First-principles data

clean (110)-oriented RuAl surface, surface Ru atom (bonded to 6 Al and 4 Ru, and to N of the adsorbate; 0.2 Å above the adsorbate-free surface's top heavy atom) beside reacted SiMe3(NHSiMe3) (split into C5H16NSi2 (on Ru) and CH3 (on Ru)), adsorption density 1.00 nm⁻² by PBEsol ΔSCF on r2SCAN+rVV10 geometries (remark: its lab check passed, but had no case like this; its calibration, in a metal, may not carry over; other products may be lower) → Fermi-referenced Ru 3d5/2 XPS binding energy calibrated to a single measured peak 278.91 eV
pristine ruthenium (0001) substrate, surface Ru atom (bonded to 9 Ru, and to C of the adsorbate; level with the adsorbate-free surface's top heavy atom; one of 3 alike) beside reacted AlMe2(OiPr) (split into C4H10AlO (on Ru) and CH3 (on Ru)), adsorption density 0.99 nm⁻² by r2SCAN ΔSCF on r2SCAN+rVV10 geometries (remark: its lab check passed, but had no case like this; other products may be lower) → Fermi-referenced Ru 3d5/2 XPS binding energy calibrated to a single measured peak 279.78 eV, EB(Ru 3d5/2) − EB(substrate Ru 3d5/2) -0.22 eV, initial-state component of the Ru 3d5/2 binding energy shift with respect to the substrate line -0.17 eV, final-state term of ΔEB(Ru 3d5/2) relative to the substrate peak -0.05 eV